Calculated properties

Within BEEF-vdW, IrRhCoCu (P3m1) is found to have a density of electronic states g(E) within roughly 0.4 eV on either side of the Fermi level of 0.965 states/eV per atom, an electron spin polarization in an energy window around EF of 0.66 % and a largest on-site spin moment of 1.876 μB.
Within HSE06, a sheet of ordered W0.25Mo0.75SeTe (remark: doubtful) is found to have an ionization energy of 5.8 eV.
the (101) tetragonal CoIn2 surface (I4/mcm, no. 140) (8.4 Å thick layer) was studied in TASK, where its density of electronic states g(E) within roughly 0.2 eV on either side of the Fermi level equals 0.753 states/eV per atom.
Within r2SCAN, Sn-site Zr in kesterite Cu2ZnSnSe4 (1 in every 5 substituted) is found to have a ΔE_sub of -2.3 eV.
Within N12, the (110) surface of Hf5C4N (I4/m) (10.3 Å film) (remark: doubtful: it includes the strain energy of another functional's geometry) is found to have a surface energy of 3.0 J/m2.
The (100) surface of Y2CuTe (Cmcm) (8.1 Å film) was studied in PBEsol, where its surface energy equals 1.0 J/m2.
Within PBEsol, tetragonal Rb2Hg2SnI4 (I4/mmm, no. 139) is found to have a G_VRH of 7.21 GPa, a Hill Young's modulus EH of 18.85 GPa, an elastic constant C11 of 25.69 GPa, an elastic constant C12 of 13.90 GPa, an elastic constant C13 of 9.66 GPa and an elastic constant C33 of 29.17 GPa.
Al-site Pb in hexagonal LaAg3Al2 (P6/mmm, no. 191) (1 in every 12 substituted) was studied in r²SCAN-L, where its density of electronic states g(E) within roughly 0.4 eV on either side of the Fermi level equals 0.597 states/eV per atom.